DFT results

DFT-PBE run on Ge5Si in P3m1, (11-20) surface, 8.1 Å film, hydrogen-capped finished: IP = 4.53 eV
rev-vdW-DF2 run on 2H-WTe2 in P63/mmc, sheet, 3 layers finished: IP = 4.85 eV
WC run on dinickel boride in I4/mcm, no. 140, boron-site gallium (Ga_B), doped with 12.5% gallium finished: density of states within about 0.4 eV of the Fermi energy = 0.692 states/eV per atom
PBEsol+U run on MoSe2, V substituting for Mo in a sheet, 25% V finished: total spin magnetic moment of the cell = 1 μ_B, maximum local spin moment = 0.843 μ_B
HSE06@PBE run on lanthanum yttriate in P3m1, no. 156, (11-20)-oriented surface, 7.6 Å thin film finished: electron affinity (EA) = 1.11 eV
DFT-PBE run on C2 Pb1 Si1 in R3m, no. 160, lead-site bismuth (Bi_Pb), 1 in every 7, with -1% equibiaxial strain parallel to (0001) in the ordered crystal's frame finished: lattice parameter a = 3.384 Å, cell length c = 17.26 Å, avg. dopant–NN distance (4 neighbors) = 2.258 Å, volumetric strain based on volume per atom = 1.103 %
r2SCAN+D3(BJ)-ATM run on stishovite (silicon(IV) oxide) in P42/mnm, no. 136, (001)-oriented surface, 4.0 Å thin film finished: electron affinity (EA) = 4.39 eV [lab value: SiO2 (amorphous): electron affinity = 0.9 eV (298 K)]
rigid-ion Morse (force field) run on Ba1 O6 Sr1 Zr2 in Fm-3m, no. 225 (remark: doubtful: the cell and its end members may not have kept one structure) finished: formation energy referenced to the Pm-3m phases of BaZrO3 and SrZrO3 = 1.504 meV atom⁻¹
PBEsol+D3 run on rh-indium sesquioxide, (0001)-oriented surface, 9.7 Å thin film finished: electron affinity (EA) = 5.46 eV [lab value: In2O3 (Ia-3): electron affinity = 4.5 eV]
HSEsol run on Cs2 Hg1 O2 in I4/mmm, no. 139, (001) biaxial strain, ε_∥ = -2% finished: computed maximum bandgap in the neighbourhood of the Fermi energy = 3.365 eV, computed E_LUMO − E_HOMO = 3.365 eV
vdW-DF-cx run on silicon monoarsenide, nanosheet finished: IP = 5.57 eV
DFT-PBE run on Al5 As3 P1 Sb1 in R3m, no. 160 finished: electron band mass = 0.33 m0